According to RPBE, In2Cu [P-3m1] (at p = 1 GPa) has an atomic volume of 21.7 Å³/atom.

At the PBE+D3 level, luzonite-type InGa3P4 [P-43m] shows an atomic volume of 22.1 Å³/atom.